Computed values

We ran r2SCAN+U shifted to the HSE06 gap on MnWO₄ (manganese tungstate) (P2₁/c, no. 14) and found that its refractive index at 589 nm (at 10° from c) is 2.58, its refractive index at 589 nm (along b) is 2.68 and its refractive index at 589 nm (at 32° from a) is 3.03. In the lab, MnWO4 (P2/c) shows a refractive index of 2.24 (at 589 nm, mean index, averaged over directions).

When SrAcAl3O7 (Cmm2) is calculated with r2SCAN shifted to the HSE06 gap, the refractive index at 589 nm (along a) is 1.73, the refractive index at 589 nm (along b) is 1.74 and the refractive index at 589 nm (along c) is 1.73.

We ran r2SCAN shifted to the HSE06 gap on K₄ZnO₃ (P1̄, no. 2) and found that its refractive index at 589 nm (at 43° from b) is 1.71, its refractive index at 589 nm (at 31° from a) is 1.76 and its refractive index at 589 nm (at 36° from c) is 1.77.

We ran r2SCAN shifted to the HSE06 gap + spin-orbit coupling on Na₄Y₃BiS₈ (R3̄m, no. 166) and found that its refractive index at 589 nm (across c) is 2.62 and its refractive index at 589 nm (along c) is 2.41.

We ran r2SCAN shifted to the HSE06 gap on Li₃SbS₃ (lithium thioantimonite) (Pna2₁, no. 33) and found that its refractive index at 589 nm (along a) is 2.33, its refractive index at 589 nm (along b) is 2.49 and its refractive index at 589 nm (along c) is 2.57.

When Na₄MgTeO₆ (C2, no. 5) is calculated with r2SCAN shifted to the HSE06 gap, the refractive index at 589 nm (nearly perpendicular to the ab plane) is 1.71, the refractive index at 589 nm (along b) is 1.72 and the refractive index at 589 nm (at 3° from a) is 1.72.

We ran r2SCAN+rVV10 shifted to the HSE06 gap on Ba₄ZrSe₆ (R3̄c, no. 167) and found that its refractive index at 589 nm (across c) is 2.84 and its refractive index at 589 nm (along c) is 2.81.

When RbCeO(AsO₄) (C2/c, no. 15) is calculated with r2SCAN shifted to the HSE06 gap, the refractive index at 589 nm (nearly perpendicular to the bc plane) is 1.76, the refractive index at 589 nm (along b) is 1.81 and the refractive index at 589 nm (at 3° from c) is 1.95.

We ran r2SCAN+rVV10 shifted to the HSE06 gap on C₅H₁₂BrNO (P2₁/m, no. 11) and found that its refractive index at 589 nm (at 5° from a) is 1.59, its refractive index at 589 nm (along b) is 1.61 and its refractive index at 589 nm (nearly perpendicular to the ab plane) is 1.63.

When Li₂ThAs₂ (P3̄m1, no. 164) is calculated with r2SCAN shifted to the HSE06 gap, the refractive index at 589 nm (across c) is 4.46 and the refractive index at 589 nm (along c) is 3.74.

When K2CdSbH (P21/m) is calculated with r2SCAN+rVV10 shifted to the HSE06 gap, the refractive index at 589 nm (at 43° from a) is 2.64, the refractive index at 589 nm (at 25° from c) is 3.09 and the refractive index at 589 nm (along b) is 3.47.

We ran r2SCAN+rVV10 shifted to the HSE06 gap on RuO₄ (ruthenium tetroxide) (C2/c, no. 15) and found that its refractive index at 589 nm (perpendicular to the bc plane) is 2.48, its refractive index at 589 nm (along b) is 2.49 and its refractive index at 589 nm (along c) is 2.50.